Computed values

r²SCAN run on zinc-blende ZnSe, C_Se defect, charge state -2 finished: C self-force constant (same in all directions) = 16.6 eV/Å²